Computed values

Sn2GeSi in P-4m2; MACE-MPA-0 (machine-learned potential); average volume per atom: 27.8 Å3/atom
orthorhombic AlB7N8 in Fmm2, pressure: 1 GPa; GFN1-xTB (tight binding); average volume per atom: 9.7 Å3/atom
Zn2Sb2O5 in P-3m1, on the lattice of Cd2Sb2O5; rev-vdW-DF2; nearest-neighbor distance averaged over all atoms: 2.245 Å; ⟨dNN⟩ (Zn site, 6-fold coordination): 2.280 Å
K6CO in P-6m2; PBEsol; density of electronic states g(E) within roughly 0.2 eV on either side of the Fermi level: 0.528 states/eV per atom
rutile-type ZnF2, +1.5% strain applied along the [001] axis; PBEsol (remark: doubtful); harmonic average of the effective mass of holes over crystal directions: 3.569 m₀
trigonal InGaAlP3 in P3m1; revPBE; harmonic average of the effective mass of holes over crystal directions: 0.269 m₀
LaYAl2O6 in Imm2; PBEsol; ε∞ (isotropic average): 4.493; zero-frequency electronic refractive index (directional average): 2.120; lowest ω_opt(Γ) (< 0 if imaginary): -33.91 1/cm
Bi5Sb3Se12 in Pm; MACE-MPA-0+D3(BJ) (machine-learned potential); lowest ω_opt(Γ) (< 0 if imaginary): 14.64 1/cm
Tb4Mn7Bi6 in Im-3m; PBE; a: 9.161 Å
trigonal GaAlN2 in P3m1, +3.6% strain applied along the [1-100] axis; HSE06@PBE; computed minimum direct band gap: 3.627 eV
tetragonal HfTiZr2O8 in I-42m, (110) in-plane biaxial strain of +0.75%; PBE; average volume per atom: 11.3 Å3/atom
Ba2ZrPbO6 in Fm-3m; PBE+rVV10L; electron effective mass m*: 0.37 m₀
33R-SiC in R3m; HSE06; computed band gap: 2.91 eV [measured: band gap 3.0 eV (33R, 4.2 K)]
10H-ZnS in P63mc; PW91; harmonic average of the effective mass of holes over crystal directions: 0.405 m₀ [measured: ZnS (wurtzite, P63mc): hole mass 0.6 m_e]
orthorhombic TiMoS5 in Pmn21, pressure: 2 GPa; PET-MAD-S 1.6 (machine-learned potential); average volume per atom: 21.3 Å3/atom
trigonal NbAlN2 in P-3m1, (0001) in-plane biaxial strain of -1.2%; MACE-MPA-0 (machine-learned potential) (remark: without LO-TO splitting); top zone-centre optical mode: 672 1/cm